DFT results

* amorphous InGaZnO4 of low density (5.53 g/cm³), Zn atom (bonded to 4 O; 2.81 Å from the defect) at interstitial H (charge +1; as a hydroxyl; nearest metals Zn at 2.3 Å, Ga at 2.4 Å, Zn at 2.8 Å, Zn at 2.9 Å and Zn at 3.1 Å): r²SCAN (remark: not checked against measurements; a learned potential made the glass; without the cell's charged background, about 0.2 eV higher per unit of positive charge; with the core hole its sign may differ) ΔEB(Zn 1s, initial state) with respect to the pristine-film Zn average 0.12 eV, Zn 1s binding energy shift in the initial-state approximation, relative to the same atom without the defect 0.17 eV